Crystal & Space group & Functional & Result \\
\hline
SnAu₃Ba₂Ge₄ & #115 & r2SCAN & Vzz(Ba) 3.55 ×10²¹ V/m²; η of the EFG at Ba 0.95; magnitude of CQ(Ba) 20.3 MHz; highest zero-field quadrupole resonance frequency of the Ba nuclei 11.5 MHz; Vzz(Sn) -18.7 ×10²¹ V/m²; η of the EFG at Sn 0.00 \\
MgSr₂RaSi₂O₈ & #164 & r2SCAN & Vzz(Mg) -0.035 ×10²¹ V/m²; η of the EFG at Mg 0.00; magnitude of CQ(Mg) 0.168 MHz; highest zero-field quadrupole resonance frequency of the Mg nuclei 0.050 MHz; Vzz(Si) -2.60 ×10²¹ V/m²; η of the EFG at Si 0.00 \\
tetragonal KHF₂ & - & r2SCAN & Vzz(K) 0.046 ×10²¹ V/m²; η of the EFG at K 0.00; magnitude of CQ(K) 0.068 MHz; highest zero-field quadrupole resonance frequency of the K nuclei 0.034 MHz; Vzz(H) 0.78 ×10²¹ V/m²; η of the EFG at H 0.04 \\
CoRb₄H₆ & #229 & r2SCAN & Vzz(Rb) -15.2 ×10²¹ V/m²; η of the EFG at Rb 0.00; magnitude of CQ(Rb) 49.2 MHz; highest zero-field quadrupole resonance frequency of the Rb nuclei 24.6 MHz; Vzz(Co) 0.00 ×10²¹ V/m²; Vzz(H) 0.93 ×10²¹ V/m² \\
CeTlCsCl₆ & #163 & r2SCAN+rVV10 & Vzz(Cs) 4.47 ×10²¹ V/m²; η of the EFG at Cs 0.00; magnitude of CQ(Cs) 0.370 MHz; highest zero-field quadrupole resonance frequency of the Cs nuclei 0.079 MHz; Vzz(Tl) 5.00 ×10²¹ V/m²; η of the EFG at Tl 0.00 \\
Y₂BaGe₃O₁₀ & #11 & r2SCAN & Vzz(Ba) 14.3 ×10²¹ V/m²; η of the EFG at Ba 0.52; magnitude of CQ(Ba) 81.6 MHz; highest zero-field quadrupole resonance frequency of the Ba nuclei 42.6 MHz; Vzz(Y) 7.40 ×10²¹ V/m²; η of the EFG at Y 0.66 \\
BiSb₃Te₆ & #8 & r2SCAN+rVV10 & Vzz(Bi) 5.22 ×10²¹ V/m²; η of the EFG at Bi 0.34; magnitude of CQ(Bi) 53.2 MHz; highest zero-field quadrupole resonance frequency of the Bi nuclei 8.78 MHz \\
RbLi2YCl6 & R-3 & r2SCAN+rVV10 & Vzz(Rb) -4.27 ×10²¹ V/m²; η of the EFG at Rb 0.00; magnitude of CQ(Rb) 13.8 MHz; highest zero-field quadrupole resonance frequency of the Rb nuclei 6.89 MHz; Vzz(Li) 0.00 ×10²¹ V/m²; Vzz(Y) 2.22 ×10²¹ V/m² \\
ordered Hg₀.₅Cd₀.₅S & #11 & r2SCAN+rVV10 & Vzz(Cd) 20.2 ×10²¹ V/m²; η of the EFG at Cd 0.41 \\
Na₂H₂Te & #15 & r2SCAN & Vzz(Na) 0.082 ×10²¹ V/m²; η of the EFG at Na 0.24; magnitude of CQ(Na) 0.206 MHz; highest zero-field quadrupole resonance frequency of the Na nuclei 0.104 MHz; Vzz(H) 3.08 ×10²¹ V/m²; η of the EFG at H 0.00 \\
AlGaZnTi & #47 & r2SCAN & Vzz(Al) 2.47 ×10²¹ V/m²; η of the EFG at Al 0.35; magnitude of CQ(Al) 8.76 MHz; highest zero-field quadrupole resonance frequency of the Al nuclei 2.57 MHz \\
Zr₃Sb & #82 & r2SCAN & Vzz(Sb) 5.54 ×10²¹ V/m²; η of the EFG at Sb 0.08; magnitude of CQ(Sb) 72.7 MHz; highest zero-field quadrupole resonance frequency of the Sb nuclei 21.8 MHz \\
Sc₂PO & #166 & r2SCAN & Vzz(Sc) 1.18 ×10²¹ V/m²; η of the EFG at Sc 0.00; magnitude of CQ(Sc) 6.28 MHz; highest zero-field quadrupole resonance frequency of the Sc nuclei 1.35 MHz; Vzz(P) 0.76 ×10²¹ V/m²; η of the EFG at P 0.00 \\
K₆Na₂MnW₆O₂₄·12H₂O & #166 & r2SCAN+U & Vzz(K) 1.26 ×10²¹ V/m²; η of the EFG at K 0.92; magnitude of CQ(K) 1.84 MHz; highest zero-field quadrupole resonance frequency of the K nuclei 1.04 MHz; Vzz(Na) 0.21 ×10²¹ V/m²; η of the EFG at Na 0.00 \\
ordered Mg₀.₄Hg₀.₂Zn₀.₄Se & #119 & r2SCAN+rVV10 & Vzz(Mg) -0.21 ×10²¹ V/m²; η of the EFG at Mg 0.85; magnitude of CQ(Mg) 1.00 MHz; highest zero-field quadrupole resonance frequency of the Mg nuclei 0.272 MHz; Vzz(Zn) 1.32 ×10²¹ V/m²; η of the EFG at Zn 0.26 \\
C₁₁H₉FN₂O₂ & #2 & r2SCAN+rVV10 & Vzz(F) 28.8 ×10²¹ V/m²; η of the EFG at F 0.10 \\